We ran LDA on LiTa2 (P2_1/m, #11) (at a pressure of 5 GPa) and found that its N(E) within ~0.2 eV of EF is 0.868 states/eV per atom. We ran HSE12s on rhenium monosilicide (ReSi) (P2_13, #198) and found that its N(E) within ~0.2 eV of EF is 0.492 states/eV per atom.